First-principles data

| Compound | Symmetry | Case | Method | Calculated bandgap [eV] | measured |
|---|---|---|---|---|---|
| YS2 (001) surface | P21/c | 11.6 Å thick film | HSE | 2.31 | - |
| Cd3S2Te | Imm2 | - | r2SCAN+SOC | 0.89 | - |
| TiIn | - | film with its surfaces parallel to the (001) planes, ~10 Å slab cut parallel to the {10-10} planes of the hexagonal parent structure | r²SCAN | 0.00 | - |
| La2PdCuO6 | - | film with its surfaces parallel to the (11-20) planes, approximately 8 Å thick, with Se on the outermost O sites | GGA-PBEsol | 0.00 | - |
| Cu4Zn3Al2 | P-3m1 | (10-10) surface, 14.3 Å film | r2SCAN+rVV10 | 0.00 | - |
| Na3Tl2Br5 (100) surface | C2/m | 12.6 Å thick film | mBEEF | 3.77 | - |
| zinc-blende ZnS | - | - | PBEsol+U | 2.28 | band gap 3.54 eV (zincblende, 300 K, direct) |
| ordered Mg0.5Hg0.5S (110) surface | Pmc21 | 10.6 Å thick film | PBEsol+D3 | 1.62 | - |
| HgSnS (11-20) surface | P3m1 | 7.9 Å thick film | HSE | 1.60 | - |
| Nb4CoIr3 | Pm | - | r²SCAN | 0.00 | - |
| Ir4Ni5 | I4/mmm | - | HSEsol | 0.00 | - |
| SnCd3Se4 | I-42m | - | LDA | 0.81 | - |
| NaCrSe2 (11-20) surface | R3m | 9.3 Å thick film | rMS-RPBEl | 0.29 | - |
| Rh2Pd | P-3m1 | (0001) surface, 19.8 Å film | HISS+SOC | 0.00 | - |
| CrMnFeNi5 | Immm | - | PBEsol+DMFT | 0.00 | - |
| Ca6NiAs2 | P-62m | (10-10) surface, 20.4 Å film | r²SCAN | 0.00 | - |